1. H interstitial in amorphous In-Si-O (In:Si = 14:1): HSE06 (relaxed in HSE06) (remark: a learned potential made the glass; not checked against measurements; the RPA puts such levels lower in energy) std. dev. over samples of the (+1/-1) CTL (lowest-energy site per charge state, hydride sites only at charge -1) 0.16 eV